Calculated properties

As measured, ZrO2 (P21/c) has a cohesive energy of 7.562 eV per atom (monoclinic, 0 K) and a density of 5.82 g/cm³ (monoclinic).
Task: estimate the r²SCAN result for monoclinic ZrO2 (P21/c).
Answer: energy above hull 0.0 meV/atom, cohesive energy 7.53 eV/atom and density 5.78 g/cm³

Task: estimate the r²SCAN result for the (101) orthorhombic La$_3$Pd$_5$Si surface (Imma) (top layer La, then La$_2$Pd$_2$ and, on the other side, top layer Pd, then La).
Answer: mean surface energy 1.02 J/m² and mean tensile surface stress averaged over directions 1.0 N/m